* rhombohedral B2BiO6Sc (#148), Sn atom occupying a Bi lattice site (SnBi): r2SCAN with HSE06 band edges (+/−) thermodynamic transition level above the valence band edge 2.73 eV, (+/−) thermodynamic transition level below the conduction band edge 2.39 eV